crystal, space group, experiment, functional, remark, total magnetic moment per atom [μ_B/atom]
Y3S5, P21/m, -, r2SCAN+rVV10, -, 0.00
YFeScCrN4, Cmmm, -, r2SCAN, -, 0.12
Cu2TiO5, Pnnm, -, r2SCAN, -, 0.00
Zr4AlSb5, P21, -, r2SCAN+rVV10, -, 0.00
TiMnCo4Ge2, P4/mmm, "Co2Mn0.5Ti0.5Ge (alloy, Fm-3m): saturation moment per atom 0.85 μB (low temperature compared to Tc, SQUID magnetometry)", r2SCAN, -, 0.88
La5In3, P63/mcm, -, r2SCAN, the magnetic order is undecided, 0.32
ZnAl2Se4, P-42c, -, r2SCAN, -, 0.00
SrSmCrRuO6, P21, -, r2SCAN, 4f moments left out, 0.00
Cr3Al3C, Fd-3m, -, PBEsol, the magnetic order is undecided, 0.00
MnS2, Fd-3m, -, r2SCAN+rVV10, the magnetic order is undecided, 1.00
ordered Mn2Ga0.5Al2.5, C2/m, -, r2SCAN, -, 1.15
HoNbO4, P2/c, -, r2SCAN, 4f moments left out, 0.00
CoGaGe2, P3m1, -, r2SCAN, -, 0.00
Ag26W7O34, P2, -, HSE06, -, 0.00
Tl2MoO6, Pbcn, -, r2SCAN, -, 0.00
K3Cu8Co2S8, I4/mmm, -, r2SCAN, the magnetic order is undecided, 0.24